r²SCAN gives wulfenite (lead molybdate) [I4₁/a] a mean energy of the longitudinal polar phonons of 37 meV.